{"compound": "RhAl", "space_group": "Pm-3m", "system": "randomly placed Cu atoms on Al sites, 11.8 per 100 lattice sites, or 24% of the Al sites", "method": "GGA-PBEsol", "typical Cu–Cu nearest-neighbor distance [Å]": 2.92, "typical d_NN(Cu→Al) [Å]": 2.91, "typical d_NN(Cu→Rh) [Å]": 2.55, "typical Al–Al nearest-neighbor distance [Å]": 2.95, "typical d_NN(Al→Rh) [Å]": 2.52, "typical Rh–Rh nearest-neighbor distance [Å]": 2.94}
{"compound": "AlCu", "space_group": "C2/m, No. 12", "system": "Al randomly substituted for Cu, c = 12.0/100 per lattice site, or 24% relative to Cu sites only", "method": "GGA-PBEsol", "typical Cu–Cu nearest-neighbor distance [Å]": 2.59, "typical d_NN(Cu→Al) [Å]": 2.45, "typical Al–Al nearest-neighbor distance [Å]": 2.66}